Calculated properties

We ran r²SCAN+rVV10 on Fm-3m CaO(100)/C2/c Y2MoO6(110) and found that its interface separation energy is 0.25 J m⁻², its shortest interfacial contact distance is 2.63 Å and its interface dipole is -0.75 eV.
We ran r²SCAN+rVV10 on C2/m CuAl(10-1)/F-43m AlP(100) (remark: this method failed a lab check: work of separation) and found that its interface separation energy is 1.77 J m⁻².
We ran r²SCAN+rVV10 on P63/m Nb3Te4(10-10)/P2/c Lu2WO6(001) (remark: this method failed a lab check: work of separation) and found that its interface separation energy is 1.34 J m⁻².
When crystalline HfC on amorphous HfSiO4 is calculated with r²SCAN (remark: a learned potential made the glass), the separated-electrode WF is 3.995 eV and the unrelaxed work of separation is 1.177 J m⁻².
When I4/m Ti5Te4(100)/Pca21 HfO2(110) is calculated with r²SCAN+rVV10 (remark: this method failed a lab check: work of separation), the interface separation energy is 0.75 J m⁻².
When the InxAl1−xAs (x = 0.5625)/ZnxCd1−xSe (x = 0.5625) interface grown on InP(110) is calculated with HSE06 + SOC, the barrier height for holes going from the first layer to the second layer is 0.734 eV, the calculated energy gap of the first layer is 1.299 eV and the calculated energy gap of the second layer is 1.759 eV.
When the MgRh–Ge(100) interface is calculated with r²SCAN, the interfacial energy γ is -0.08 J m⁻².
When P4/mmm TiAl(101)/Fm-3m CaO(100) is calculated with r²SCAN+rVV10 (remark: this method failed a lab check: work of separation), the interface separation energy is 1.05 J m⁻².
We ran r²SCAN with hybrid band edges on an a-Al0.7Ca0.3O1.35/3C-SiC stack (remark: a learned potential made the glass; this method failed its lab check) and found that its barrier height for electrons going from the semiconductor to the insulator is 2.824 eV and its barrier height for holes going from the semiconductor to the insulator is 1.827 eV.
We ran r²SCAN with HSE06 band edges on the Gd3Si5–Si(110) interface, with P segregation (remark: this method failed its lab check; 4f levels left out) and found that its ΦBn is 0.22 eV and its ΦBp is 0.90 eV.
When Fm-3m Ir(100) on Fd-3m ZnCr2O4(100) is calculated with r²SCAN+rVV10 with HSE06 band edges (remark: this method failed a lab check: a barrier's change between two metals on one substrate), the ΦBn is 1.81 eV and the ΦBp is 2.45 eV.
When the Ag(111)/LaInO3(100) interface is calculated with r²SCAN+rVV10 with HSE06 band edges, the ΦBn is 1.39 eV.
When an a-Al2O3/InGaAs2 stack is calculated with r²SCAN with hybrid band edges (remark: a learned potential made the glass; this method failed its lab check), the barrier height for electrons going from the semiconductor to the insulator is 3.103 eV and the barrier height for holes going from the semiconductor to the insulator is 3.626 eV.
We ran r²SCAN+rVV10 on P213 RuGe(110)/Ia-3 In2O3(110) and found that its interface separation energy is 2.15 J m⁻², its shortest interfacial contact distance is 1.80 Å and its interface dipole is 0.60 eV.
We ran r²SCAN+rVV10 with HSE06 band edges on Rh(111) on ZnF2(110) (rutile structure) and found that its ΦBn is 1.94 eV.
When the In0.5Ga0.5As0.0625Sb0.9375/In0.5625Al0.375Ga0.0625As interface grown on GaSb(001) is calculated with HSE06 + SOC, the barrier height for electrons going from the first layer to the second layer is -0.249 eV, the barrier height for holes going from the first layer to the second layer is 0.738 eV, the calculated energy gap of the first layer is 0.277 eV and the calculated energy gap of the second layer is 0.766 eV.
When Ni3B on AlGaSb2(001) is calculated with r²SCAN, the interfacial energy γ is 0.72 J m⁻².
When the InAs1−xSbx (x = 0.375)/GaAs1−xSbx (x = 0.8125) interface grown on GaSb(110) is calculated with HSE06 + SOC, the barrier height for electrons going from the first layer to the second layer is 0.355 eV, the barrier height for holes going from the first layer to the second layer is -0.119 eV, the calculated energy gap of the first layer is 0.076 eV and the calculated energy gap of the second layer is 0.312 eV.
We ran r²SCAN+rVV10 with HSE06 band edges on P-1 In4Sn3O12(001) on Pnma SrH2(100) and found that its barrier height for holes going from the film to the substrate is -1.91 eV and its barrier height for electrons going from the substrate to the film is -3.34 eV.
When the P-3m1 CaMg2N2(0001)/I-42d AgInTe2(110) heterointerface is calculated with r²SCAN+rVV10 with HSE06 band edges, the barrier height for holes going from the film to the substrate is -0.15 eV and the barrier height for electrons going from the substrate to the film is 2.36 eV.
When Pnma PtSi(101)/R-3m Sb2Te3(0001) is calculated with r²SCAN+rVV10, the shortest interfacial contact distance is 2.68 Å and the interface dipole is 0.65 eV.
When Pmmn Cu3Sn(100)/R-3m PtCoO2(0001) is calculated with r²SCAN+rVV10, the interface separation energy is 5.07 J m⁻², the shortest interfacial contact distance is 2.60 Å and the ΔΦ (film relative to the substrate) is -0.55 eV.
We ran HSE on interfacial K interstitial in the graded model of SiO2 on Si(001) (1.69×10¹⁴ per cm²) (remark: includes band bending; a lone dopant may differ; an idealized interface; this method failed its lab check) and found that its dopant-induced potential step at the SiO2/Si interface (positive when SiO2 bands rise relative to Si) is -2.65 eV.
When the Ag(111)/AlF3(01−12) interface is calculated with r²SCAN+rVV10 (remark: this method failed a lab check: a work of adhesion's change between two substrates), the work of interfacial separation per unit area is 0.34 J m⁻², the work of adhesion (capped at twice the metal surface energy) is 0.34 J m⁻² and the angle of contact is 136 °.